When Pd6InBi11 in C2 is calculated with DFT (r2SCAN), the mean atomic volume is 26.0 A^3/atom.